DFT results

formula; case; method; remark; E_seg at the most stable segregation site, relative to an interstitial site in bulk Ir (negative if bound) [eV]
nitrogen impurity at the CSL Σ3 (111)[1-10] symmetric tilt boundary in face-centred cubic iridium; 1 solute atom per 0.77 nm²; PBEsol; the same calculation in r2SCAN missed its lab check; -0.08